r²SCAN+rVV10 gives the (101) face of PtLiRb2F5 (P4/mmm) (remark: about 1.6 eV more on a face of like energy) a semilocal ionisation energy of 4.87 eV and a semilocal electron affinity of 1.86 eV.

r²SCAN+rVV10 predicts that the (11-1) face of GaSbO4 (P2_1/c) has a semilocal ionisation energy of 8.21 eV and a semilocal electron affinity of 6.20 eV.

r²SCAN+rVV10 predicts that the (100) face of MgKAs (P4/nmm) (atoms: as cut) has a semilocal ionisation energy of 4.13 eV and a semilocal electron affinity of 2.34 eV.

r2SCAN predicts that the (11-1) face of BiLaO4 (P2/c) (remark: about 0.3 eV less on a face of like energy) has a semilocal ionisation energy of 7.06 eV and a semilocal electron affinity of 5.64 eV.